Simulation summary

[HSE06 on r2SCAN geometries] InGaZnO4 (amorphous, low density, 5.24 g/cm³), In atom (bonded to 5 O at 2.06 to 2.20 Å), defect-free, melt-quenched sample 4 (remark: such values missed their lab check, which had only other elements; a learned potential made the glass; the sign means little, as η is near 1): ¹¹⁵In nuclear quadrupole coupling constant (C_Q) = 154 MHz